{"formula": "(010)-oriented Hf₃O₈ surface", "sg": "Cmmm, orthorhombic", "case": "16.8 Å thin film", "xc": "PBE", "surface energy [J/m²]": 0.6}
{"formula": "(112̄0)-oriented ordered Hf₀.₂₅Zr₀.₇₅ surface", "sg": "P6̄m2, hexagonal", "case": "6.4 Å thin film", "xc": "SevenNet-0 (machine-learned potential)", "surface energy [J/m²]": 1.5}
{"formula": "(010)-oriented GeSc₂SeTe₃ surface", "sg": "Imm2, orthorhombic", "case": "5.8 Å thin film", "xc": "PET-OMAD-S (machine-learned potential)", "surface energy [J/m²]": 0.3}
{"formula": "(100)-oriented α-cristobalite GeO₂ surface", "case": "9.9 Å thin film", "xc": "PBE", "remark": "doubtful: it includes the strain energy of another functional's geometry", "surface energy [J/m²]": 0.5}
{"formula": "(110)-oriented IrCuAl₂ surface", "sg": "Cmme, orthorhombic", "case": "8.7 Å thin film", "xc": "rev-vdW-DF2", "remark": "doubtful: it includes the strain energy of another functional's geometry", "surface energy [J/m²]": 1.8}
{"formula": "(100)-oriented Ga₃AsP₂ surface", "sg": "Cmc2₁, orthorhombic", "case": "17.5 Å thin film", "xc": "LDA", "remark": "doubtful: it includes the strain energy of another functional's geometry", "surface energy [J/m²]": 0.9}
{"formula": "(001)-oriented EuTe surface", "sg": "Fm3̄m, cubic", "case": "15.9 Å thin film", "xc": "PET-OMat-S (machine-learned potential)", "surface energy [J/m²]": 0.3}
{"formula": "(001)-oriented TiW surface", "sg": "P2₁/m, monoclinic", "case": "15.4 Å thin film", "xc": "PET-MAD-S 1.6 (machine-learned potential)", "surface energy [J/m²]": 2.7}
{"formula": "Sr2SeS", "sg": "P4/mmm", "case": "(110) surface, 12.4 Å film", "xc": "PBE+D3(BJ)", "remark": "doubtful: it includes the strain energy of another functional's geometry", "surface energy [J/m²]": 0.5}
{"formula": "(001)-oriented tetragonal LaC₂ surface", "sg": "I4/mmm, tetragonal", "case": "9.8 Å thin film", "xc": "PET-OMat-S (machine-learned potential)", "surface energy [J/m²]": 0.9}
{"formula": "zinc-blende BP", "sg": "F-43m", "case": "(110) surface, 11.2 Å film", "xc": "PBEsol", "surface energy [J/m²]": 2.2}
{"formula": "(100)-oriented LiAgF₂ surface", "sg": "Pmn2₁, orthorhombic", "case": "7.8 Å thin film", "xc": "rSCAN", "remark": "doubtful: it includes the strain energy of another functional's geometry", "surface energy [J/m²]": 0.4}